PBEsol run on Mg2ZnSTe2 (space group P3m1) finished: conduction-band effective mass = 0.15 m_0
PET-OMat-S (machine-learned potential) run on PbHF (space group F-43m) finished: average volume per atom = 17 A^3/atom
PET-OMAD-S (machine-learned potential) run on magnesium zinc oxide MgZn3O4 (space group P3m1), biaxially strained by -1% in the (0001) plane finished: average volume per atom = 12 A^3/atom
PBEsol run on intermetallic LuYZrTa (space group Pmm2), at 4 GPa finished: near-Fermi-level density of states (DOS, window half-width ≈ 0.2 eV) = 0.909 states/eV per atom, ⟨v_F⟩ = 2.750 10⁵ m/s